DFT results

When ordered Sn0.25Si0.25Ge0.5 in P3m1, No. 156 (P3m1 order with 75% unlike pairs) is calculated with DFT (r2SCAN), the density of states within about 0.4 eV of the Fermi level is 0.076 states/eV per atom.